Calculated properties

crystal & functional & shortest bond from adsorbate C to surface Rh [Å] & longest C-C bond length within the adsorbate [Å] \\
\hline
CHCHCCHCHCHC adsorbed on Rh(111) & rev-vdW-DF2 & 1.96 & 1.46 \\